Calculated properties

Ca2LaGa2ZrSi2BO14 (C2) by hybrid DFT (HSE06) -> calculated smallest direct band-gap energy E_g,dir 6.10 eV, crystallographic density D_x 4.41 g cm⁻³
Ti2NbAl(1 0 0) (I4/mmm) by DFT (r2SCAN) -> surface energy σ 2.0 J/m2